First-principles data

When GeTeSe [P2₁/m] is calculated with HSE06 with spin-orbit coupling, the excess of the least direct gap over the band gap by HSE06 with spin-orbit coupling is 0.03 eV, the narrowing of HSE06's band gap by spin-orbit coupling is -0.22 eV and the band gap by HSE06 without spin-orbit coupling is 0.00 eV.